First-principles data

| crystal | case | functional | remark | E_vac − EF [eV] |
|---|---|---|---|---|
| PtZn3 | film, in (100) orientation,, ~8 Å thick | r²SCAN | doubtful | 4.52 |